Calculated properties

At the r2SCAN level, the (21-30) surface of BaNiO3 (space group P63cm) (no spin) shows an E_surf of 0.87 J m⁻².
At the r2SCAN level, a (114) slab of BePdSe2 (beryllium palladium selenide) (space group P-4m2) shows an E_surf of 0.65 J m⁻².